DFT results

Calculations on dissociative ionization of gaseous Nb(SH)5 by electron impact to give Nb(SH)4 + SH⁺ + 2 e⁻ with B2GP-PLYP-D3(BJ)//ωB97X-D3(BJ) (remark: not checked against measurements) yield a thermodynamic threshold energy at 0 K of 12.50 eV.
Calculations on a Zn atom (bonded to 4 O; 3.89 Å from the defect) at an O vacancy holding one H (charge +1; as H on metal; the missing O was bonded to 2 In and 1 Zn; nearest metals In at 1.9 Å, Zn at 2.3 Å, In at 2.6 Å, Ga at 2.9 Å and Ga at 3.3 Å) in non-crystalline In–Ga–Zn oxide with [In]:[Ga]:[Zn] = 3:2:1 with r²SCAN (remark: such values missed their lab check; a learned potential made the glass; includes a lasting rearrangement of the glass) yield a ⁶⁷Zn quadrupolar coupling constant C_Q of 23.3 MHz and an EFG asymmetry parameter η of 0.42.
Calculations on an isolated pair of neutral Li and Cs atoms (lowest electronic state found) with scalar-relativistic r2SCAN yield a HOMO level at 0.35 Å separation of -2.16 eV, a HOMO level at 0.4 Å separation of -1.64 eV, a HOMO level at 0.45 Å separation of -2.92 eV, a HOMO level at 0.5 Å separation of -2.81 eV, a HOMO level at 0.6 Å separation of -2.59 eV and a HOMO level at 0.7 Å separation of -2.32 eV.
Calculations on an extra Sb atom in fluorosilicate glass (SiOF) with 7% F (charge 0, mean over cells' lowest sites) with r2SCAN+rVV10 on r2SCAN geometries (remark: not checked against measurements; the glass is a bond-switching model) yield a heat of solution relative to bulk Sb of 2.55 eV and a solution energy (atomic Sb reference) of -0.25 eV.
With DFT-LDA, we obtain for polar orthorhombic (Pca21) HfO2 with Gd on 12.5% of the cation sites, Ti on 6.25% of the cation sites and compensating vacancies on 3.12% of the O sites (stress-free, one quasi-random Hf26Gd4Ti2O62 cell) (remark: not checked against measurements; the polar phase is strongly distorted) a direction-averaged optical permittivity of 5.16.
With DFT-LDA, we obtain for a rutile (001) TiO2/GeO2 SL (5 and 1 cation planes in turn, stress-free, space group C2/m, the ideal rutile cell's axes a ≤ b) (remark: the same calculation in PBEsol on the r2SCAN+rVV10 structure missed its lab check) an ε_∞,aa of 6.77, an ε_∞ along b of 6.77 and an optical dielectric constant along the c axis of 8.01.
With r²SCAN, we obtain for an In atom (bonded to 6 O at 2.04 to 2.34 Å) in In2O3 in the amorphous state (defect-free, quenched sample 3) (remark: such values missed their lab check, which had only other elements; a learned potential made the glass) a quadrupole coupling constant C_Q of ¹¹⁵In of -237 MHz and an EFG asymmetry parameter η of 0.58.
Calculations on the gas-phase reaction B(nBu)Cl2 → BHCl2 + C4H8 (C4H8: 1-butene) with PBE0-D3(BJ) (remark: the same calculation in ωB97M-V missed its lab check) yield a ΔH^‡(298 K), single step of 148.4 kJ/mol and an entropy of activation at 298 K and 1 bar (one step) of -12 J/(mol K).
With r2SCAN-D4//ωB97X-D3(BJ), we obtain for gaseous MoF5(NH2) (name: amidopentafluoromolybdenum) (remark: not checked against measurements) a VIE of 11.35 eV, an IP_ad of 10.12 eV, an electron affinity (vertical) of 2.30 eV, an AEA of 3.15 eV and an anion vertical electron detachment energy (VEDE) of 3.43 eV.
Calculations on an O atom (bonded to 4 Zn; 3.42 Å from the defect) at an O vacancy holding one H (charge +1; as H on metal; the missing O was bonded to 1 In and 3 Zn; nearest metals Zn at 1.9 Å, In at 2.1 Å, Zn at 2.3 Å, Zn at 2.8 Å and Zn at 3.2 Å) in amorphous In-Zn oxide (In:Zn = 1:3) with r²SCAN (remark: such values missed their lab check; a learned potential made the glass) yield a NQCC C_Q for ¹⁷O of 3.48 MHz and an EFG asymmetry parameter η of 0.84.
With harmonic transition-state theory on optB88-vdW//rev-vdW-DF2, we obtain for the reaction Ir(MeCp)(chd)* → Ir(cyclo[CH2CHCHCHCHCH])(MeCp)* + H* on Ir(211) (chd: 1,3-cyclohexadiene) (remark: the same calculation in rev-vdW-DF2 missed its lab check on barriers; DFT didn't follow the whole path) a log10 k_f(200 °C) in s⁻¹ of 2.0, a log10 k_f(300 °C) in s⁻¹ of 3.8, a log10 k_f(400 °C) in s⁻¹ of 5.1 and a log10 of the reactive sticking coefficient at 300 °C of 0.0.
With harmonic transition-state theory on r2SCAN+rVV10//rev-vdW-DF2, we obtain for cyclo[C(CCH3)CHCH(O)CHCH]* + O* → cyclo[C(CCH2)CHCH(O)CHCH]* + OH* on Ru(10-11) (remark: the same calculation in rev-vdW-DF2 missed its lab check on barriers) a log10 k_fwd (s⁻¹ per site, unit coverages) at 200 °C of -1.1, a log10 k_fwd (s⁻¹ per site, unit coverages) at 300 °C of 1.2, a log10 k_fwd (s⁻¹ per site, unit coverages) at 400 °C of 2.9 and a log10 of the backward rate constant in site⁻¹ s⁻¹ at 300 °C and unit coverages of 2.5.
Calculations on the point defect C_Al in alpha-Al2O3 (R-3c, no. 167) (charge +3, spin 1, about C1 symmetry, nucleus: Al with 6 O at 1.83 to 1.99 Å, 1.85 Å from the atom with the most spin) with HSE (remark: the sign means little, as η is near 1) yield a ²⁷Al C_Q of -2.46 MHz and an EFG asymmetry parameter η of 0.99.
Calculations on the reaction O-InMe2* + H2O + H2O → O-InMe(OH)* + CH4 + H2O (co-reactant's ligand exchange; following O-H* + InMe3 → O-InMe2* + CH4; the grafted In is bonded to one O and one OH of the surface) on α-cristobalite SiO2(101) with 4.9 single silanols per nm² (1.63 nm² cell) with r2SCAN+rVV10 yield a lower bound on the imaginary frequency of the transition state of 1046 cm^-1.
Calculations on CH3C(CH3)O adsorbed on W(110) with rev-vdW-DF2 yield a smallest bond length between C of the adsorbate and W of the surface of 2.19 Å, a smallest bond length between O of the adsorbate and W of the surface of 2.12 Å, a length of the C–C bond in the adsorbed state of 1.51 Å and an adsorbate C–O bond length of 1.51 Å.
Calculations on the reaction [C4H7O]* + MoCl5 → Cl* + [C4H7O]MoCl4* at a full inhibitor layer of butanal (bound by butanal → C4H7O* + ½ H2; 5.9 per nm²) on pristine Mo(110) (1.54 nm² cell, gas at 10 Pa) with transition-state theory on r2SCAN+rVV10 (remark: not checked against measurements; each molecule is taken to wait as the bound ion; no saddle was found; the adsorbed precursor is ionized, so this holds only at about one per cell; the product can fall back, so it assumes a further step that takes 1 s; the products lie above the transition state; with estimated vibrations) yield a common logarithm of the net per-site reaction rate in s⁻¹ at 250 °C, competition from other reactions ignored of -15.8, a common logarithm of the net per-site reaction rate in s⁻¹ at 400 °C, competition from other reactions ignored of -13.8 and a common logarithm of the net per-site reaction rate in s⁻¹ at 550 °C, competition from other reactions ignored of -13.8.